Simulation summary

Q: What does r2SCAN meta-GGA give for monoclinic SrZnTi2O6 (C2/c)?
A: The mean Bader basin volume (Sr) is 17.5 Å³, the mean Bader basin volume (Zn) is 11.7 Å³, the mean Bader basin volume (Ti) is 7.9 Å³ and the mean Bader basin volume (O) is 16.6 Å³.